DFT results

At the r2SCAN level, a free-standing [100] nanowire (d = 1.06 nm) of WSi2 (space group I4/mmm) (21 atoms per repeat, as W7Si14) (remark: magnetic here, unlike the bulk, perhaps spuriously; functionals differ widely on its moments; its moments gain little, and may vanish with more k-points) shows a largest atomic magnetic moment of 0.16 μB, a lowest atomic magnetic moment (negative if opposed to the largest) of -0.02 μB and a net sum of the atomic magnetic moments (per 21-atom cell) of 0.62 μB.